{"formula": "clean (100) surface of TiN", "case": "reaction Mo(CO)6 → Mo(CO)5* + CO* at a full inhibitor layer of 1-hexyne (bound by BuCCH → C6H9* + ½ H2; 5.6 per nm²), less one molecule per cell,, 1.78 nm² slab cell, gas phase at 10 Pa", "xc": "transition-state theory on r2SCAN+rVV10", "remark": "not checked against measurements; from a constrained structure, not a true saddle; with estimated vibrations", "Arrhenius activation energy referenced to the adsorbed state at 250 °C [eV]": 1.36, "log₁₀ of the Arrhenius prefactor for the surface reaction starting from the adsorbed state, in s⁻¹, at 250 °C": 10.6, "log10 of the rate constant from the adsorbed state in s⁻¹ at 250 °C": -2.5, "log10(k_rev/s⁻¹) at 250 °C": 6.8, "base-10 logarithm of the per-site forward rate in s⁻¹ at 250 °C, assuming no reverse reaction": -9.8}
{"formula": "amorphous HfO2 with 6.7 OH per 100 Å² of surface", "case": "reaction O-H* + Ru(acac)3 → O-Ru(acac)2* + Hacac (Ru(acac)3 = tris(acetylacetonato)ruthenium), 2.39 nm² slab cell, gas phase at 10 Pa", "xc": "transition-state theory on rev-vdW-DF2//r2SCAN+rVV10", "remark": "this method missed its lab check on sticking probabilities; one patch of a glass that a learned potential made", "Arrhenius activation energy referenced to the adsorbed state at 250 °C [eV]": 1.30, "log10 of the rate constant from the adsorbed state in s⁻¹ at 250 °C": 0.3, "log10(k_rev/s⁻¹) at 250 °C": 7.2, "log10 of the reaction probability per surface collision at 250 °C": -10.1}
{"formula": "amorphous SiO2 with 4.1 OH per 100 Å² of surface", "case": "reaction AlHMe2 → AlC2H6* + H* (AlHMe2 = hydridodimethylaluminium) at a full inhibitor layer of (dimethylamino)trimethylsilane (bound by SiMe3(NMe2) + H* → SiC3H9* + C2H7N; 2.8 per nm²), 1.45 nm² slab cell, gas phase at 10 Pa", "xc": "transition-state theory on ωB97M-V//r2SCAN+rVV10", "remark": "not checked against measurements; one patch of a glass that a learned potential made; the slab has a lower form; with estimated vibrations", "Arrhenius activation energy referenced to the adsorbed state at 250 °C [eV]": 0.82, "log10 of the rate constant from the adsorbed state in s⁻¹ at 250 °C": 5.0, "log10(k_rev/s⁻¹) at 250 °C": -9.2, "log10 of the reaction probability per surface collision at 250 °C": -6.1}
{"formula": "bare Cu(111)", "case": "reaction C5H7N2* + H2O → IMe + OH* at a full inhibitor layer of 1,3-dimethylimidazol-2-ylidene (bound by IMe → C5H7N2* + ½ H2; 3.4 per nm²), 1.48 nm² cell, gas at 10 Pa", "xc": "transition-state theory on r2SCAN+rVV10", "remark": "this method missed its lab check on layers' densities and losses", "Arrhenius activation energy referenced to the adsorbed state at 250 °C [eV]": 0.69, "log₁₀ of the Arrhenius prefactor for the surface reaction starting from the adsorbed state, in s⁻¹, at 250 °C": 11.0, "log10 of the rate constant from the adsorbed state in s⁻¹ at 250 °C": 4.3, "log10(k_rev/s⁻¹) at 250 °C": 5.3, "EA (Arrhenius) for volatile product desorption at 250 °C [eV]": 1.06, "log10(A_des / s⁻¹) for the gaseous product at 250 °C": 18.6}
{"formula": "bare Ru(10-10)", "case": "reaction Hf(NMe2)4 → C8H23HfN4* + H* (by C-H scission; Hf(NMe2)4 = tetrakis(dimethylamido)hafnium), 0.92 nm² cell, gas at 10 Pa", "xc": "transition-state theory on rev-vdW-DF2//r2SCAN+rVV10", "remark": "this method missed its lab check on sticking probabilities; crowded by its periodic images; its electronic state is in doubt; r2SCAN+rVV10's magnetism here may be an artefact", "Arrhenius activation energy referenced to the adsorbed state at 250 °C [eV]": 0.18, "log10 of the rate constant from the adsorbed state in s⁻¹ at 250 °C": 11.3, "log10(k_rev/s⁻¹) at 250 °C": 5.8, "log10 of the reaction probability per surface collision at 250 °C": 0.0}